{"compound": "TiAlN2", "space_group": "I41/amd", "system": "F trapped at a vacancy of N", "method": "r2SCAN+rVV10 on rescaled r2SCAN geometries", "remark": "not checked against measurements", "log₁₀ cv for 50% F trapping at 100 °C (cv in vacancies per host atom)": -80.1, "log₁₀ cv for 50% F trapping at 400 °C (cv in vacancies per host atom)": -44.5, "log₁₀ cv for 50% F trapping at 800 °C (cv in vacancies per host atom)": -28.0}
{"compound": "AlCl3 adsorbed on germanium (100)-(2×1) with one OH and one H on every dimer, the OH groups lined up on the same side of the row", "system": "molecular adsorbate, areal density 0.78 nm⁻²", "method": "RPBE-D3//r2SCAN+rVV10", "remark": "not checked against measurements; counts from the monomer, though the vapour can be largely dimers", "adsorption energy (negative if bound) [eV]": -2.03}
{"compound": "amorphous gallium zinc oxide (1:2 Ga:Zn) with one O replaced by N", "system": "original O-site coordination: 1 Ga + 3 Zn at 1.85, 1.97, 2.02 and 2.12 Å, respectively", "method": "HISS", "remark": "a learned potential made the glass; not checked against measurements, and a related check on crystals missed; a single hole may be bound too weakly; one site in one model", "effective correlation energy U [eV]": 1.32}
{"compound": "amorphous SiO2 with 4.1 OH/nm²", "system": "inhibitor layer of acetylacetone (enol) (bound by Hacac → C5H7O2* + H*, opening a bond of the surface), 1.45 nm² supercell", "method": "ωB97M-V//r2SCAN+rVV10", "remark": "r2SCAN+rVV10 missed its lab check on layers' densities and losses; one more molecule would fit; one patch of a glass that a learned potential made; the slab has a lower form; this layer may not form", "reaction energy per added molecule from 0 to 0.7 per nm² [eV]": -1.25, "reaction energy per added molecule from 0.7 to 1.4 per nm² [eV]": -0.49}
{"compound": "otherwise H-covered Si(001)-2×1", "system": "band of the bend of OH bonded to Ge (one mode per cell) at the reacting site after the step H2O(g) → OH* + H* (at the two atoms of one dimer (bare Ge and bare Ge)), 2.4 nm² cell", "method": "DFT-PBEsol", "remark": "not checked against measurements; the product may have lower forms; rough, from few k-points", "sum of the two in-plane components of the infrared intensity per cell [km/mol]": 150}
{"compound": "methylated silica glass (SiCOH) with three Si atoms for every two methyl groups (simulation cell Si27C18O45H54)", "system": "reaction Si-O + H2O → Si-OH + H-O of one molecule with one Si-O bond, for one representative 1.63 Å Si–O bond, attacked Si coordinated by 3 O and 1 C, leaving O by 2 Si, Si–O–Si angle 145°", "method": "rev-vdW-DF2 on r2SCAN+rVV10 geometries", "remark": "the same calculation in r2SCAN+rVV10 missed its lab check on reaction energies; the glass is a bond-switching model", "reaction energy relative to the gas-phase molecule and the pristine glass (negative = exothermic) [eV]": -0.05}
{"compound": "WOCl4 + CH3 → WOCl3 + CH3Cl (abstraction, gas phase)", "method": "PBE0-D3(BJ)//ωB97X-D3(BJ)", "remark": "the same calculation in ωB97M-V missed its lab check on transition metals' reaction enthalpies; strong spin-orbit coupling is left out", "reaction enthalpy ΔHr (298 K) [kJ mol⁻¹]": -64.6}
{"compound": "reaction PhEt* + O* → cyclo[C(CHCH3)CHCHCHCHCH]* + OH* on Mo(111)", "system": "PhEt: ethylbenzene", "method": "harmonic transition-state theory on rev-vdW-DF2", "remark": "this method missed its lab check on barriers", "lg(kf/s⁻¹) at 200 °C, site-normalised, unit coverages": 6.5, "lg(kf/s⁻¹) at 300 °C, site-normalised, unit coverages": 7.6, "lg(kf/s⁻¹) at 400 °C, site-normalised, unit coverages": 8.4, "log10 of the site-normalized backward rate constant in s⁻¹ at unit coverages, 300 °C": 9.2}
{"compound": "Ce-doped m-ZrO2 (P21/c, 12.5% of cation sites) with layer-by-layer dopant filling of adjacent cation planes normal to the polar phase's c axis", "system": "relaxed lattice, Zr28Ce4O64 simulation cell", "method": "r2SCAN+rVV10", "mean static relative permittivity at constant strain": 21.6, "smallest eigenvalue of the static εr tensor at zero strain change": 18.0, "intermediate principal component of the static permittivity tensor (clamped)": 22.5, "largest principal static εr at constant strain": 24.2}
{"compound": "amorphous Al2O3 with 7.2 OH per nm²", "system": "dicarbonyl(cyclopentadienyl)(ethyl)ruthenium adsorbed, 1.11 nm² cell", "method": "transition-state theory on HSE06-D3(BJ)//r2SCAN+rVV10", "remark": "not checked against measurements; includes a surface proton's move; one patch of a glass that a learned potential made; the slab has a lower form", "Arrhenius parameter Ea of molecular desorption at 250 °C [eV]": 0.92, "log10 of the rate coefficient for molecular desorption in s⁻¹ at 150 °C": 7.5, "log10 of the rate coefficient for molecular desorption in s⁻¹ at 250 °C": 9.6, "log10 of the rate coefficient for molecular desorption in s⁻¹ at 350 °C": 11.0, "log10 of the rate coefficient for molecular desorption in s⁻¹ at 450 °C": 12.0}
{"compound": "wurtzite CoO(0001) with 5.7 bridging OH per nm² (a model of cobalt's native oxide)", "system": "reaction O-H* + Mo(NMe2)4 → O-Mo(NMe2)3* + HNMe2 (Mo(NMe2)4 = tetrakis(dimethylamido)molybdenum), 1.40 nm² cell", "method": "r2SCAN+rVV10", "remark": "this method missed its lab check on barriers; a spin crossing wasn't calculated; an electron probably moves on adsorption; includes a rearrangement of the surface", "Ea from the adsorbed state [eV]": 0.33}
{"compound": "pristine anatase TiO2(101)", "system": "etch step *OH + *OH → *O + H2O(g) (H2O forming from OH and a neighbouring OH; once the site has reacted with 2 HF), 1.16 nm² surface cell", "method": "transition-state theory on r2SCAN+rVV10", "remark": "not checked against measurements; the initial surface may have a lower form; the products lie above the transition state", "log10 of the rate constant of the barrier-crossing step at 25 °C, with k in s⁻¹": 2.6, "log10 of the rate constant of the barrier-crossing step at 250 °C, with k in s⁻¹": 6.6, "log10 of the rate constant of the barrier-crossing step at 600 °C, with k in s⁻¹": 8.8}
{"compound": "Si in place of Hf at the 180° domain wall on (010) in polar orthorhombic (Pca21) HfO2", "system": "with the tetragonal pattern kept and the polar layers in register, charge 0, defect at (0, 0, 0) of the non-polar parent's cell, one defect per 53 Å² of wall", "method": "PBEsol on r2SCAN+rVV10 geometries", "remark": "not checked against measurements; the wall slides freely from some places; the wall is held partway through a step, so it depends on the defects' spacing", "domain-wall binding energy of the defect (positive = bound) [eV]": 0.774}
{"compound": "[RuBr(H2O)5]2+ (solvent: water)", "system": "octahedral structure, 2S + 1 = 2", "method": "ωB97M-V/SMD//B3LYP-D4 with no outer waters", "IAO charge on Ru [e]": 1.30, "IAO partial charge on coordinated Br [e]": -0.47, "mean IAO partial charge on the H₂O ligands [e]": 0.23, "most positive IAO partial charge among the hydrogen atoms [e]": 0.456, "electron spin population at the ruthenium centre": 0.91}
{"compound": "the reaction Rh(acac)(CO)* → Rh(CO)* + acac* on Rh(211)", "system": "acac: acetylacetonate", "method": "rev-vdW-DF2", "remark": "this method puts whole depositions too far uphill", "ΔE_rxn (species adsorbed separately) [eV]": -0.15}
{"compound": "the reaction Al(CH3CH(CH2)CH3)2* + Co(tmeda)Cl2* → Al(CH3CH(CH2)CH3)2Cl* + Co(tmeda)Cl* on Al/Co-terminated CoAl(110)", "system": "tmeda: tetramethylethylenediamine", "method": "r2SCAN+rVV10//rev-vdW-DF2", "remark": "the same calculation in rev-vdW-DF2 missed its lab check; the energy of spin polarization is rev-vdW-DF2's; close to its periodic image, so may depend on the cell's size; no saddle, as the path falls straight to the products; the slab's lower magnetic state isn't used; the top lies below the separated reactants or products", "E_max(proposed path) − ΣE(separately adsorbed reactants) [eV]": -0.47}